We ran r2SCAN+rVV10 on a free-standing (010) slab of monoclinic (P21/c) Hf0.5Zr0.5O2 with 6 cation layers (Hf/Zr alternating plane by plane, εxx = εyy = -3%, unpassivated) (remark: not checked against measurements) and found that its size of the in-plane polar shift between the cation and anion sublattices in the middle of the film is 0.028 Å and its magnitude of the out-of-plane cation–anion polar displacement at the film center is 0.005 Å.
When a free-standing (-101) slab of monoclinic (P21/c) ZrO2 with 8 cation layers (1×2 in-plane supercell, unpassivated) is calculated with r2SCAN+rVV10 (remark: not checked against measurements), the size of the in-plane polar shift between the cation and anion sublattices in the middle of the film is 0.040 Å and the magnitude of the out-of-plane cation–anion polar displacement at the film center is 0.000 Å.